First-principles data

clean TiN(100) surface, surface N atom (bonded to 4 Ti, and to Si of the adsorbate; 0.5 Å above the adsorbate-free surface's top heavy atom) beside intact adsorbed Si(nPr)Cl3, surface coverage 0.86 nm⁻² / r2SCAN on r2SCAN+rVV10 geometries (remark: at best metastable, as a reacted form is lower; a bond of the surface opens) / ground-state QTAIM charge of N: -2.04 e / Bader atomic charge q(N) in the core-hole final state, hole charge counted: -1.62 e